Q: What does r2SCAN+D3(BJ)-ATM give for TaAu₅ [No. 12] (+3% biaxial strain in the (001) plane)?
A: The volume per atom is 17.8 Å³/atom.

Task: estimate the DFT (PBEsol) result for Zr₄V₄SnGe₃ [No. 107].
Answer: compression modulus 153 GPa

Task: estimate the r2SCAN meta-GGA result for Pb₃MgS₄ [No. 38].
Answer: conduction-band effective mass 0.22 m_0

Q: What does HSE06 hybrid DFT give for beta-PtO₂ (-4.5% uniaxial strain along [001])?
A: The maximum first-shell bond length around oxygen is 1.993 Å and the average lateral strain is 1.486 %.

Task: estimate the rVV10 result for BCl [P42/nmc] (at 2 GPa).
Answer: lowest zone-centre optic mode frequency (negative when imaginary) 21.71 1/cm

Q: What does PET-OMat-S (machine-learned potential) give for ScNiCu [No. 63] (remark: without LO-TO splitting)?
A: The highest phonon wavenumber at q = 0 (without LO–TO splitting) is 248 1/cm.

Q: What does r2SCAN meta-GGA give for pyrite-type CdO₂ (-3.6% biaxial strain in the (110) plane)?
A: The volume per atom is 12.1 Å³/atom.

Q: What does r2SCAN meta-GGA give for MgLa₂TlN [No. 123]?
A: The second-order elastic constant C33 is 98.28 GPa, the second-order elastic constant C44 is 61.76 GPa, the Poisson's ratio νH in the Hill approximation is 0.241, the longitudinal sound velocity vl (polycrystalline) is 4.297 km s⁻¹, the shear sound speed (polycrystalline) is 2.510 km s⁻¹ and the θD from elastic constants is 287.7 K.

Q: What does r2SCAN meta-GGA give for ordered SrSe₀.₈Te₀.₂ [No. 71] (remark: doubtful)?
A: The conduction-band effective mass is 0.39 m_0.

Q: What does DFT (PBEsol) give for vacancy-ordered double perovskite Cs₂PtBr₆?
A: The volume per atom is 33.3 Å³/atom.

Task: estimate the DFT (PBEsol) result for Mg₂GeO₄ [No. 36].
Answer: conduction-band effective mass 0.32 m_0

Task: estimate the optPBE-vdW result for MgI₂ [No. 166].
Answer: lowest zone-centre optic mode frequency (negative when imaginary) 60.51 1/cm

Task: estimate the HSE06 hybrid DFT result for V4ZnCuC2 [P-6m2] (remark: doubtful: it includes the strain energy of another functional's geometry).
Answer: E_f -0.38 eV atom⁻¹

Task: estimate the HSE06+D3(BJ) result for As₂Se₃ [No. 62] (on the lattice of As2S3).
Answer: calculated band gap 0.93 eV
When unstrained As2Se3 (phase not stated) is measured, the optical gap is 1.78 eV (single crystal, 298 K, photon energy where absorption coefficient is 100 cm-1).

Task: estimate the MS2 result for HfSi [No. 225].
Answer: DOS near EF (about ±0.2 eV) 0.266 states/eV per atom and mean Fermi speed 4.621 10⁵ m/s

Q: What does PET-OMat-S (machine-learned potential) give for BiSe₂ [No. 72] (remark: doubtful)?
A: The lowest zone-centre optic mode frequency (negative when imaginary) is -28.28 1/cm.